Compound; Symmetry; Functional; Result
TaAu3; P4/mmm, tetragonal; r2SCAN; "shortest Ta–Au distance 2.86 Å; shortest Au–Au distance 2.93 Å"
Tl3ScNp2Te6; C2/m, monoclinic; r2SCAN+rVV10; "shortest Sc–Te distance 2.97 Å; shortest Np–Te distance 3.14 Å; shortest Tl–Te distance 3.40 Å"
Y6Bi5Se; C2/m, monoclinic; r2SCAN+rVV10; "shortest Y–Se distance 3.03 Å; shortest Y–Bi distance 3.10 Å"
C13H12Br2N4OZn; P-1, triclinic; r2SCAN+rVV10; "shortest N–H distance 1.03 Å; shortest C–H distance 1.08 Å; shortest C–O distance 1.26 Å; shortest C–N distance 1.30 Å; shortest C–C distance 1.37 Å; shortest Zn–N distance 2.03 Å"
La6PuO12; R-3, rhombohedral; r2SCAN+U; "shortest Pu–O distance 2.09 Å; shortest La–O distance 2.35 Å"
C18H14ClN3O3; P-1; r2SCAN+rVV10; shortest C–Cl distance 1.74 Å
Cu3MgNi4O12; Im-3, cubic; r2SCAN+U; "shortest Cu–O distance 1.85 Å; shortest Ni–O distance 1.90 Å; shortest Mg–O distance 2.49 Å"
Sc12Ni6Sn; Im-3, cubic; r2SCAN; "shortest Ni–Ni distance 2.34 Å; shortest Sc–Ni distance 2.43 Å; shortest Sc–Sn distance 3.20 Å"
KAg5F8; P1, triclinic; r2SCAN; "shortest Ag–F distance 2.11 Å; shortest K–F distance 2.61 Å"
Fe2NiPt3; Cmmm, orthorhombic; r2SCAN; "shortest Fe–Pt distance 2.63 Å; shortest Ni–Pt distance 2.66 Å"
Mn5GaS8; F-43m, cubic; r2SCAN; "shortest Ga–S distance 2.32 Å; shortest Mn–S distance 2.35 Å"
LaCuZn2Ga; Imm2; r2SCAN; "shortest Cu–Zn distance 2.46 Å; shortest Cu–Ga distance 2.48 Å; shortest La–Zn distance 3.24 Å"
Sr6RhPd2; P2_1/c, monoclinic; r2SCAN; "shortest Sr–Rh distance 2.85 Å; shortest Sr–Pd distance 3.08 Å"
Zr2PdCu3Al2; P3m1, trigonal; r2SCAN; "shortest Cu–Al distance 2.52 Å; shortest Pd–Al distance 2.57 Å; shortest Zr–Cu distance 2.67 Å"
C12H12CoN8; P2_1/c, monoclinic; r2SCAN+rVV10; "shortest N–H distance 1.02 Å; shortest C–H distance 1.08 Å; shortest N–N distance 1.17 Å; shortest C–C distance 1.39 Å; shortest Co–N distance 2.09 Å"
Hf2TiAl3; P6_3/mmc, hexagonal; r2SCAN; "shortest Al–Al distance 2.61 Å; shortest Ti–Al distance 2.69 Å; shortest Hf–Al distance 3.02 Å"
TiMn2Ga5; I4/mmm; r2SCAN; "shortest Mn–Ga distance 2.58 Å; shortest Ti–Ga distance 2.74 Å"
PuRh3C; Pm-3m; r2SCAN; "shortest Rh–C distance 2.09 Å; shortest Pu–Rh distance 2.96 Å"
LiHgNpO5; C2/c, monoclinic; r2SCAN; "shortest Np–O distance 1.82 Å; shortest Li–O distance 1.97 Å; shortest Hg–O distance 2.00 Å"
C6H8ClN3O2; P2_1/c, monoclinic; r2SCAN+rVV10; "shortest C–H distance 1.08 Å; shortest O–N distance 1.24 Å; shortest C–N distance 1.34 Å; shortest C–Cl distance 1.81 Å"
InSnF4; P-1, triclinic; r2SCAN; "shortest Sn–F distance 1.97 Å; shortest In–F distance 2.33 Å"
FeCoGaAl; I-4m2, tetragonal; r2SCAN; "shortest Co–Ga distance 2.51 Å; shortest Fe–Al distance 2.51 Å; shortest Fe–Ga distance 2.51 Å"
Ta2MnRu; P4/mmm, tetragonal; r2SCAN; "shortest Ta–Mn distance 2.69 Å; shortest Ta–Ru distance 2.69 Å"
CaZr2N3; Immm; r2SCAN; "shortest Zr–N distance 2.06 Å; shortest Ca–N distance 2.80 Å"
GdOs2CP; Cmcm; r2SCAN; "shortest Os–C distance 1.88 Å; shortest Os–P distance 2.42 Å; shortest Gd–C distance 2.65 Å"
C10H18BaN2O18; C2/m, monoclinic; r2SCAN+rVV10; "shortest O–H distance 0.98 Å; shortest N–H distance 1.03 Å; shortest C–H distance 1.09 Å; shortest C–O distance 1.22 Å; shortest Ba–O distance 2.76 Å"
Sr3Ag2Zn9; Immm, orthorhombic; r2SCAN; "shortest Zn–Zn distance 2.62 Å; shortest Ag–Zn distance 2.68 Å; shortest Sr–Zn distance 3.15 Å"
Ti4Mo2Ge3C3; C2/c, monoclinic; r2SCAN; "shortest Mo–C distance 2.08 Å; shortest Ti–C distance 2.10 Å; shortest Mo–Ge distance 2.69 Å"
ScInGa2; P4/mmm, tetragonal; r2SCAN; "shortest In–Ga distance 2.97 Å; shortest Sc–Ga distance 2.97 Å"
YbWF6; P-1; r2SCAN+U; "shortest W–F distance 2.04 Å; shortest Yb–F distance 2.17 Å"
Rb3Co2F7; I4/mmm, tetragonal; r2SCAN+U; "shortest Co–F distance 2.03 Å; shortest Rb–F distance 2.83 Å"
Pd2GeSi; Pmn2_1, orthorhombic; r2SCAN; "shortest Pd–Si distance 2.43 Å; shortest Pd–Ge distance 2.51 Å"